compound	case	theory	remark	²⁹Si isotropic hyperfine coupling constant [MHz]	²⁹Si anisotropic hyperfine parameter b (with A∥ = a + 2b) [MHz]
4H-silicon carbide	B_C-Ga_Si associate, 4H polytype, charge -1, spin 1/2, on the hexagonal site of Si and the quasi-cubic site of C, about Cs symmetry, nucleus: Si with 3 C at 1.89 to 1.90 Å and 1 B at 1.91 Å, 1.91 Å from the atom with the most spin	HSE	the isotropic part lacks core polarization	20.9	0.92